Simulation summary

Pca2_1 HfO2 (010) slab in vacuum (6 cation layers), polar along c, each face carrying 2 × 2 F in place of 2 O per 26 Å² by r2SCAN on r2SCAN+rVV10 geometries (remark: not checked against measurements; it may have no barrier to the lower form; only metastable) → surface energy γ (mean of both faces, relative to the crystal and free HF and H2O at 0 K) -1.19 J/m2, formation energy relative to bulk monoclinic P21/c and gas-phase HF and H2O at 0 K -265.2 meV per cation, absolute vacuum-level difference between the two surfaces 0.00 eV
a free-standing (100) film of 3 cation layers cut from polar orthorhombic (Pca21) Hf0.5Zr0.5O2, polar axis c, Hf and Zr in alternate planes, bare by HSE06 on r2SCAN+rVV10 geometries (remark: not checked against measurements; it may have no barrier to the lower form; only metastable) → surface energy γ (mean of both faces) 1.84 J/m2, energy with respect to the bulk monoclinic (P21/c) phase 1041.7 meV per cation, E_vac(P+ face) − E_vac(P− face) -0.14 eV